Q: What does ωB97X-D3(BJ) give for the gas-phase silylation SiH2I2 + SiHCl3 → SiH2ISiCl3 + HI?
A: The Si–I bond distance (reacting bond, first reactant) is 2.41 Å, the Mayer bond index for the Si-I bond that reacts in the first reactant is 1.18, the net charge on the Si atom in reactant 1 by Hirshfeld partitioning is 0.24 e, the length of the reacting H–Si bond in the second reactant is 1.47 Å and the Mayer bond order of the second reactant's reacting hydrogen–silicon bond is 0.94.

Task: estimate the ωB97X-D3(BJ) result for the reaction of SiBr2I2 with HI to form SiBrI3 and HBr in the gas phase.
Answer: length of the new silicon–iodine bond in the first reaction product 2.40 Å, Mayer bond order of the first product's new silicon–iodine bond 1.23, Si Hirshfeld charge (first product) 0.18 e, length of the new hydrogen–bromine bond in the second reaction product 1.42 Å and MBO of the newly formed H–Br bond in product 2 0.99